Formula & System & Theory & Remark & Result \\
\hline
reaction Mo((CH3)3CN)2(N(CH3)2)2* → Mo(CH3C(CH2)(CH3)N)((CH3)3CN)(N(CH3)2)2* + H* on Mo(110) precovered with 3.4 N(CH3)2 per nm² & A = 1.75 nm² & optB88-vdW//rev-vdW-DF2 & the same calculation in rev-vdW-DF2 missed its lab check on clean surfaces' barriers; the layer rearranges into a higher form than its reference, and a lower one may exist & E$_a$ from the adsorbed reactant 1.12 eV; E$_a$,app (from the gas-phase reactant) 0.21 eV \\
rutile tin dioxide & Ga at the Sn position, charge 0, spin 1/2, about C2v symmetry, nucleus: Sn with 6 O at 2.05 to 2.09 Å, 4.84 Å from the atom with the most spin, mean of 4 alike & HSE06 & the isotropic part lacks core polarization & smallest-magnitude ¹¹⁹Sn A-tensor principal component 11.1 MHz; A(¹¹⁹Sn) principal value (middle in magnitude) 13.1 MHz; principal ¹¹⁹Sn hyperfine coupling constant of largest magnitude 13.2 MHz \\
O$_3$ on an initially clean, non-crystalline InGaZnO$_4$ surface & associative (non-dissociative) adsorption at 0.86 nm⁻² & r²SCAN+rVV10 & the gap nearly closes, so it's sensitive to the cell and method; one small patch, and a learned potential made the glass & net Bader charge of the adsorbate -0.49 e; adsorption-induced vacuum level shift 0.03 eV; unsigned net spin moment of the adsorbate by Hirshfeld population analysis 0.57 Bohr magnetons \\
L21 Au$_2$ZrIn & geometry optimized at the r²SCAN level & r²SCAN + SOC & - & ρ₀ × λ, isotropic constant electron mean free path 14.7 ×10⁻¹⁶ Ω m² \\
gas-phase reaction Pd(iPr-amd)2 → Pd(iPr-amd) + iPr-amd & iPr-amd: N,N'-diisopropylacetamidinato & a collision-limit estimate on ωB97M-V//PBE0-D3(BJ) & not checked against measurements & log10 of the upper limit to the high-pressure-limit rate constant (s⁻¹) at 200 °C -11.3; log10 of the upper limit to the high-pressure-limit rate constant (s⁻¹) at 300 °C -5.4; log10 of the upper limit to the high-pressure-limit rate constant (s⁻¹) at 400 °C -1.3 \\
reaction of the silicon oxynitride model cluster Si(NH$_2$)$_3$-OSiH$_3$ with HF and H$_3$O⁺ in water to break the Si–O bond & associative reaction path, 1 M etchant as a preformed complex, 3 added explicit waters & PBE0-D3(BJ)/SMD//B3LYP-D4 & this method missed its lab check; the change with temperature is unreliable; probably overstates the barrier, as another protonated group would leave first & log10 of the per-bond transition state theory rate in s⁻¹ at 80 °C with 1 M preformed etchant complex -2.0 \\
RuO(acac) adsorbed on Ru(10-15) & acac: acetylacetonate & r²SCAN+rVV10//rev-vdW-DF2 & the same calculation in rev-vdW-DF2 missed its lab check & formation energy relative to Ru(s), CH$_4$(g), H$_2$O(g) and H$_2$(g) 3.36 eV \\
amorphous In-Ga mixed oxide with a molar In-to-Ga ratio of 1:1 & In atom (neighbours O at 2.05, 2.06, 2.16, 2.25 and 2.42 Å; nearest metal Ga at 3.04 Å; 2.44 Å from the defect) at an O vacancy (charge +1; the missing O was bonded to 3 In; nearest metals In at 2.0 Å, In at 2.0 Å, In at 2.4 Å, Ga at 3.2 Å and In at 3.5 Å) & LAK on r²SCAN geometries & not checked against measurements; a learned potential made the glass; the isotropic part lacks core polarization; this form is never the stable one in HSE06 & ¹¹⁵In hyperfine tensor average (A$_{xx}$ + A$_{yy}$ + A$_{zz}$)/3 168 MHz; ¹¹⁵In A-tensor principal value (smallest by absolute value) 162 MHz; ¹¹⁵In hyperfine coupling tensor principal component (intermediate in magnitude) 165 MHz; principal hyperfine parameter A$_{ii}$ of ¹¹⁵In (largest in magnitude) 177 MHz \\